Relaxed structures from a DFT study of the reaction SiH3CH3* → SiH2CH3* + H* on Si-terminated MnP-type RhSi(011) (axes b < a < c) precovered with 8.8 Cl per nm²

They can include metastable forms and reference structures, such as a clean host or a free molecule. Learned potentials proposed many of the starting structures, and made any amorphous part.

A slab (Cl14Rh48Si48), relaxed in rev-vdW-DF2 with the first 48 atoms held:
110
Lattice="13.2151 0 0 -5.5688 11.9845 0 0 0 25" pbc="T T F"
Si 12.645 1.027 6
Si 5.431 1.414 6
Si 7.949 4.023 6
Si 0.735 4.41 6
Si 3.253 7.019 6
Si 9.255 7.406 6
Si -1.443 10.016 6
Si 4.559 10.403 6
Rh 10.353 0.718 6.726
Rh 1.421 2.201 6.726
Rh 5.657 3.714 6.726
Rh 9.94 5.197 6.726
Rh 0.961 6.71 6.726
Rh 5.244 8.194 6.726
Rh -3.735 9.707 6.726
Rh 0.548 11.19 6.726
Rh 3.475 0.243 6.992
Rh 7.711 1.756 6.992
Rh -1.221 3.239 6.992
Rh 3.015 4.752 6.992
Rh 7.298 6.235 6.992
Rh -1.681 7.748 6.992
Rh 2.602 9.231 6.992
Rh 6.838 10.744 6.992
Si 3.701 2.543 7.718
Si 9.702 2.93 7.718
Si -0.995 5.539 7.718
Si 5.006 5.926 7.718
Si 7.524 8.535 7.718
Si 0.31 8.922 7.718
Si 2.828 11.531 7.718
Si -4.386 11.918 7.718
Si 0.161 2.173 8.795
Si 6.162 2.559 8.795
Si 8.68 5.169 8.795
Si 1.466 5.556 8.795
Si 3.984 8.165 8.795
Si -3.23 8.552 8.795
Si -0.712 11.161 8.795
Si 5.289 11.548 8.795
Rh 6.848 0.35 9.521
Rh 11.084 1.863 9.521
Rh 2.152 3.346 9.521
Rh 6.388 4.859 9.521
Rh -2.544 6.343 9.521
Rh 1.692 7.856 9.521
Rh 5.975 9.339 9.521
Rh -3.004 10.852 9.521
Rh 4.248 1.417 9.734
Rh -0.95 8.93 9.712
Rh 8.447 2.935 9.785
Rh -0.458 4.4 9.791
Rh 3.752 5.931 9.789
Rh 8.047 7.382 9.755
Rh 3.362 10.398 9.798
Rh 7.571 11.924 9.803
Si 9.098 0.729 10.523
Si 1.964 1.07 10.482
Si 4.403 3.717 10.509
Si 10.48 4.076 10.514
Si -0.284 6.728 10.465
Si 5.78 7.068 10.507
Si 8.235 9.71 10.513
Si 1.072 10.05 10.508
Si 5.625 0.381 11.644
Si 11.637 0.821 11.615
Si 0.952 3.383 11.604
Si 6.93 3.79 11.592
Si 9.494 6.437 11.646
Si 2.25 6.79 11.596
Si 4.798 9.419 11.609
Si -2.424 9.796 11.696
Rh 3.312 0.149 12.183
Rh -1.689 7.567 12.162
Rh 7.619 1.578 12.29
Rh -1.354 3.114 12.327
Rh 2.925 4.567 12.294
Rh 7.176 6.097 12.266
Rh 2.492 9.068 12.308
Rh 8.815 8.61 12.438
Rh 6.77 10.589 12.351
Rh 0.698 1.149 12.499
Rh 5.002 2.621 12.486
Rh 9.188 4.137 12.454
Rh 0.315 5.608 12.469
Rh 4.531 7.142 12.489
Rh -0.148 10.122 12.455
Rh 4.13 11.617 12.508
Si 9.81 1.982 13.345
Si 5.112 4.957 13.343
Si -1.96 5.353 13.295
Si 0.392 7.929 13.309
Si 6.59 8.251 13.303
Si -4.119 10.923 13.288
Si 1.863 11.223 13.336
Si 2.792 2.182 13.358
Cl 6.371 1.952 14.384
Cl -0.455 2.143 14.404
Cl 1.668 4.948 14.381
Cl 8.026 5.117 14.358
Cl 3.332 8.102 14.394
Cl 5.531 10.981 14.422
Cl -3.813 10.667 15.316
Cl 9.699 2.009 15.406
Cl 2.854 2.084 15.417
Cl 4.997 4.973 15.404
Cl -2.048 5.438 15.354
Cl 0.179 8.08 15.357
Cl 6.778 8.142 15.358
Cl 1.857 11.122 15.4
